Task: estimate the ωB97M-V//PBE0-D3(BJ) result for gaseous Ge(OAc)2.
Answer: multiplicity (2S + 1) of the ground state 1